Computed values

| formula | space group | theory | remark | enthalpy of mixing ΔH_mix from the Immm end members Ni4Cu and Ni4Au [meV per atom] | VRH Poisson's ratio | longitudinal acoustic velocity (polycrystalline average) [km/s] | polycrystalline shear wave velocity [km/s] | Debye characteristic temperature from elastic data [K] |
|---|---|---|---|---|---|---|---|---|
| monoclinic Ni8CuAu | C2/m, no. 12 | PBEsol | doubtful: it relaxed to a cell whose proportions differ from the given one's by over 8% | 0.121 | 0.326 | 5.487 | 2.788 | 416.1 |